* rhombohedral LaP₂Rh [R3̄m]: r2SCAN G 67.6 GPa, E-modulus 172 GPa, Poisson's ratio ν 0.27, mass per unit volume 6.74 g cm⁻³, hydrostatic bulk modulus 126 GPa, universal anisotropy 1.5